Calculated properties

orthorhombic Sc3Cu (Immm, No. 71) by SG4 -> D(E) averaged from about 0.4 eV below to about 0.4 eV above E_F 1.243 states/eV per atom
Ti12CO3N2 (Cmm2) by DFT-PBEsol -> D(E) averaged from about 0.4 eV below to about 0.4 eV above E_F 0.544 states/eV per atom, highest Gamma-point phonon wavenumber of the calculated cell 688.8 cm^-1
cubic Po3Se (Im-3m, No. 229) by r2SCAN+SOC -> D(E) averaged from about 0.4 eV below to about 0.4 eV above E_F 0.581 states/eV per atom
tetragonal protactinium diphosphide (PaP2) (P4/nmm, No. 129), neutral protactinium-site vacancy, 24-atom cell by DFT-HSE06 -> D(E) averaged from about 0.4 eV below to about 0.4 eV above E_F 0.322 states/eV per atom
monoclinic Sc4GeTe4 (C2/m, No. 12), bismuth incorporated on the tellurium sublattice (4-fold site), 1 in 24 by DFT-HSE06 -> D(E) averaged from about 0.4 eV below to about 0.4 eV above E_F 0.124 states/eV per atom
Lu3Se2S2 (P-1) by DFT-r2SCAN -> D(E) averaged from about 0.4 eV below to about 0.4 eV above E_F 0.222 states/eV per atom
tetragonal Y2Ni4CuAs3 (P-4m2, No. 115) by DFT-r2SCAN -> D(E) averaged from about 0.4 eV below to about 0.4 eV above E_F 0.540 states/eV per atom
monoclinic La3Zn8In3 (C2/m, No. 12) by DFT-PBEsol -> D(E) averaged from about 0.4 eV below to about 0.4 eV above E_F 0.533 states/eV per atom
Mg5Ag4Zn (P4/mmm), neutral Zn vacancy, 40-atom cell by DFT-PBEsol -> D(E) averaged from about 0.4 eV below to about 0.4 eV above E_F 0.288 states/eV per atom
trigonal Ni2AuSe3 (P-3m1, No. 164), silver incorporated on the gold sublattice, 1 in 6 by DFT-r2SCAN -> D(E) averaged from about 0.4 eV below to about 0.4 eV above E_F 0.330 states/eV per atom
trigonal TaPt3Se8 (P-3m1, No. 164), neutral platinum-site vacancy (site 1 of 2), 36-atom cell by rVV10 -> D(E) averaged from about 0.4 eV below to about 0.4 eV above E_F 0.501 states/eV per atom
monoclinic Cu2In2Sb (C2/m, No. 12), platinum incorporated on the copper sublattice, 1 in 12 by DFT-HSE06 -> D(E) averaged from about 0.4 eV below to about 0.4 eV above E_F 0.328 states/eV per atom
trigonal MoVSn2S8 (P3m1, No. 156), tellurium incorporated on the sulfur sublattice (site 2 of 8), 1 in 32 by DFT (LDA) -> D(E) averaged from about 0.4 eV below to about 0.4 eV above E_F 0.359 states/eV per atom, M_tot per cell 2.489 μ_B, largest local spin magnetic moment μ_spin 0.627 μ_B
YPdAuIn (F-43m), neutral Y-on-In antisite, 32-atom cell by DFT-PBEsol -> D(E) averaged from about 0.4 eV below to about 0.4 eV above E_F 0.475 states/eV per atom
Pt3TaTeSe7, neutral tantalum-on-platinum antisite (next to 6 Se) in a sheet, 36-atom cell by DFT-r2SCAN -> D(E) averaged from about 0.4 eV below to about 0.4 eV above E_F 0.138 states/eV per atom
cubic Ti3Sn (Pm-3m, No. 221) by DFT (LDA) -> D(E) averaged from about 0.4 eV below to about 0.4 eV above E_F 1.535 states/eV per atom